Computed values

gas-phase dissociative electron attachment e⁻ + EtNH2 → NH2CH2CH2 + H⁻, parent molecule: ethylamine by PBE0-D3(BJ)//ωB97X-D3(BJ) (remark: not checked against measurements) → 0 K thermochemical threshold energy 3.57 eV
dissociation of adsorbed AlHCl into AlCl* and H* on Al-terminated Al3Ti(110) by harmonic transition-state theory on RPBE//rev-vdW-DF2 → log10 of the rate constant of the forward reaction in s⁻¹ at 200 °C 10.0, log10 of the rate constant of the forward reaction in s⁻¹ at 300 °C 10.6, log10 of the rate constant of the forward reaction in s⁻¹ at 400 °C 11.0, lg(k_rev/s⁻¹) at 300 °C, site-normalised, unit coverages 11.4
Al2CuMg in No. 63, geometry optimized at the r²SCAN level, axis convention a < c < b by LAK → ρ₀λ product along a (constant mean free path approximation) 11.2 ×10⁻¹⁶ Ω m², b-axis ρ₀λ figure of merit in the constant-mean-free-path approximation 16.3 ×10⁻¹⁶ Ω m², product of bulk resistivity and electron mean free path for current along c, with constant mean free path 10.4 ×10⁻¹⁶ Ω m², resistivity times electron mean free path (same λ for all states, from the directional mean of the conductivity) 12.2 ×10⁻¹⁶ Ω m²
aqueous [In(C4H5O4)(OH)(H2O)4]⁺, octahedral, singlet, ligand bound by 1 carboxyl O, protonated at carboxyl O; ligand, in any protonation state: succinate by B3LYP-D4/C-PCM with no outer waters → In–O(carboxyl) bond length 2.169 Å, indium–hydroxide bond length 2.102 Å, shortest In–OH2 bond length 2.221 Å, longest In–OH2 bond length 2.242 Å